According to GGA-PBEsol, HfTaNi2Ge4 (hafnium tantalum nickel germanide) in No. 99 has a volume of 15.0 A^3/atom.

According to r²SCAN, Sc2Se in I4/mmm has a volume of 19.4 A^3/atom.